DFT results

- dolomite (CaMg(CO3)2): r2SCAN energy of formation -2.3 eV per atom [experimental value: formation enthalpy -556 kcal/mol (298 K)]
- α-P4S3: PBE0 (remark: it relaxed far from the starting structure) energy of formation -0.2 eV per atom [experimental value: formation enthalpy -154.4 kJ/mol (orthorhombic, 298 K)]
- K2SiO3 (P21/c): revPBE+D3 energy of formation -2.4 eV per atom [experimental value: K2SiO3 (phase not stated): formation enthalpy -1545.1 kJ/mol (298 K)]
- ZrCl4 (P2/c): RPBE (remark: it relaxed far from the starting structure) energy of formation -1.8 eV per atom [experimental value: formation enthalpy -230 kcal/mol, or -1.99 eV/atom (298 K)]